DFT results

When In3GaAs2Sb2 [Pmm2] is calculated with r2SCAN+D4, the mean atomic volume is 29.9 A^3/atom. We ran PBEsol on scheelite NbLaO4 and found that its enthalpy of formation is -3.22 eV/atom. We ran SevenNet-l3i5 (machine-learned potential) on AlZr2Hf [No. 123] and found that its frequency of the lowest Γ-point optical mode (negative values denote imaginary frequencies) is 101.7 cm⁻¹. We ran rVV10 on Bi2Ba3Se6 [No. 166] and found that its enthalpy of formation is -1.28 eV/atom.